Mg3Zr3Tl2 [Amm2] was studied in LAK, where its density of states within about 0.2 eV of the Fermi energy equals 0.671 states/eV per atom.
Within PBEsol, MgAg₂In intermetallic [Fm3̄m] is found to have a DOS at E_F of 0.201 states/eV per atom and an average band velocity magnitude at E_F of 14.32 10⁵ m/s.
tungsten molybdenum oxide (WMoO₆) [Amm2] (-1.5% uniaxial strain along [010]) was studied in PBE, where its cell parameter a equals 7.468 angstrom, its unit-cell edge length b equals 5.476 angstrom, its unit-cell parameter c equals 5.632 angstrom, its crystallographic density D_x equals 5.418 g/cm3, its average distance from each atom to its closest neighbor equals 1.800 angstrom and its shortest bond length from Mo to its first coordination sphere equals 1.740 angstrom.
Within PBE, Hg₆SSe₅ [P3m1] (on the lattice of Cd6SSe5) is found to have an average distance from each atom to its closest neighbor of 2.648 angstrom and an avg. NN distance at the Hg site (4 neighbors) of 2.660 angstrom.
PbZnSe2 [P3m1] was studied in PET-MAD-S 1.6 (machine-learned potential) (remark: without LO-TO splitting), where its highest-frequency Γ mode without LO–TO splitting equals 205 cm⁻¹.
HfV₂C₂Si [P3m1] (-2.4% biaxial strain in the (0001) plane) was studied in PBE, where its average volume per atom equals 11.9 Å3/atom.
Within PBE, ilmenite-type ZnSnO3 [R-3] (+3% biaxial strain in the (0001) plane) is found to have a hole conductivity effective mass (directional harmonic mean) of 2.702 m₀, a strain-induced change in total energy of 19.80 meV per atom and a half-trace of the in-plane stress tensor (compression negative) of 8.906 GPa.
BiNbAs2Cl2 [P-6m2] was studied in PBE+D3(BJ), where its ΔE_f equals -0.22 eV per atom.
pyrite-type magnesium ditelluride was studied in PET-OMat-S+D3(BJ) (machine-learned potential), where its isotropic shear modulus μ (Hill approximation) equals 25.82 GPa, its Hill-averaged Young's modulus equals 64.97 GPa, its single-crystal elastic constant C11 equals 76.07 GPa, its single-crystal elastic constant C12 equals 29.09 GPa, its single-crystal elastic constant C44 equals 27.51 GPa and its ν_H equals 0.258.
LiBS2 [I-42d] was studied in PBE, where its ΔE_f equals -0.81 eV per atom.
Within PET-OMAD-S (machine-learned potential), yttrium gallium aluminum nitride (Y₂Ga₂AlN₅) [I4̄m2] is found to have a lowest q = 0 optical phonon frequency ν_opt (minus sign if imaginary) of 48.73 cm⁻¹.
Within LDA, 2H-molybdenum ditelluride (at 0.5 GPa) is found to have a m_e* of 0.43 m₀.
Within PBEsol, Mg₂AsBr [R3̄m] (at 10 GPa) is found to have an average volume per atom of 18.0 Å3/atom.
Within PBE+D3(BJ), WMo₃S₇Se [P3m1] (+2% biaxial strain in the (0001) plane) is found to have a cell parameter a of 3.229 angstrom, a unit-cell parameter c of 24.21 angstrom, a crystallographic density D_x of 5.889 g/cm3, an average distance from each atom to its closest neighbor of 2.427 angstrom, a shortest bond length from Mo to its first coordination sphere of 2.409 angstrom and a maximum distance from Mo to its first-shell neighbors of 2.525 angstrom.
Hg₄Te₂SeS [Cm] (on the lattice of In4Te2SeS) was studied in PBEsol, where its calculated minimum direct band gap equals 0.345 eV.
tantalum tungsten nitride (TaW₂N₃) [R32] (on the lattice of TaNb2N3) was studied in r²SCAN, where its density of states within about 0.2 eV of the Fermi energy equals 0.477 states/eV per atom.
Within PBE+D3(BJ), K₂TeBr₆ (potassium hexabromotellurate) [P4/mnc] (remark: doubtful) is found to have a hole conductivity effective mass (directional harmonic mean) of 1.443 m₀.
Within revPBE, niobium titanium oxide (NbTi₃O₈) [P6₃mc] is found to have an energy relative to the C2/m phase of 53.81 meV per atom.
Si₅GeN₈ [Pm] (+3% uniaxial strain along [100]) was studied in RPBE, where its calculated band gap equals 3.98 eV.
Within rev-vdW-DF2, tin molybdenum telluride (SnMo₂Te₆) [P3̄m1] is found to have a crystallographic density D_x of 7.337 g/cm3, an average distance from each atom to its closest neighbor of 2.853 angstrom, a cell parameter a of 3.642 angstrom, a unit-cell parameter c of 21.20 angstrom and an avg. NN distance at the Mo site (6 neighbors) of 2.760 angstrom.
Within GLLB-SC, SnSi₃O₈ [C2/m] (+0.5% biaxial strain in the (100) plane) is found to have a hole conductivity effective mass (directional harmonic mean) of 1.568 m₀.
Within PBEsol, manganese cobalt nickel germanide (Mn₂CoNiGe₂) [P6̄m2] (-0.5% biaxial strain in the (0001) plane) is found to have a calculated band gap of 0.00 eV.
vanadium niobium molybdenum oxide (V₂NbMoO₈) [Pm] was studied in PBE, where its cell parameter a equals 4.742 angstrom, its unit-cell edge length b equals 2.932 angstrom, its unit-cell parameter c equals 9.474 angstrom, its crystallographic density D_x equals 5.279 g/cm3, its average distance from each atom to its closest neighbor equals 1.940 angstrom and its β (conventional cell) equals 90.06 °.
CuIn4AuSn4 [C2] (+1.5% biaxial strain in the (001) plane, other dimensions held) was studied in PBEsol (remark: doubtful), where its strain-induced change in total energy equals 3.834 meV per atom.
Within r2SCAN+D3(BJ), PtPdTe2S2 [Pm] (+1.6% biaxial strain in the (001) plane, other dimensions held) is found to have an average distance from each atom to its closest neighbor of 2.533 angstrom, a shortest bond length from S to its first coordination sphere of 2.463 angstrom and a maximum distance from S to its first-shell neighbors of 2.602 angstrom.
Within PBEsol, calcium manganese oxide (CaMn₄O₈) [R3̄m] is found to have a ΔE_f of -2.01 eV per atom.
Within LDA, GaAlNSb [Pmm2] is found to have a density of states within about 0.2 eV of the Fermi energy of 0.307 states/eV per atom and an average band velocity magnitude at E_F of 7.538 10⁵ m/s.
Zr4IrCu3 [P4/mmm] was studied in RPBE, where its density of states within about 0.2 eV of the Fermi energy equals 1.039 states/eV per atom.
MoSi₂C₃ [Imm2] (-1.5% uniaxial strain along [100]) was studied in LDA, where its density of states within about 0.2 eV of the Fermi energy equals 0.417 states/eV per atom.
In₂SeS [P6̄m2] was studied in PBE+D4, where its calculated minimum direct band gap equals 0.443 eV.
Within PBEsol, Sn2HfSiO8 [R3m] is found to have an average volume per atom of 25.7 Å3/atom.
As measured, unstrained OsSbS (arsenopyrite type, P21/c) has a density of 10.35 g/cm³ (298 K, X-ray density). OsSbS [P2₁/c] (+3% uniaxial strain along [100]) was studied in PBEsol, where its cell parameter a equals 6.398 angstrom, its unit-cell edge length b equals 6.094 angstrom, its unit-cell parameter c equals 6.227 angstrom, its crystallographic density D_x equals 10.21 g/cm3, its average distance from each atom to its closest neighbor equals 2.443 angstrom and its shortest bond length from Os to its first coordination sphere equals 2.348 angstrom.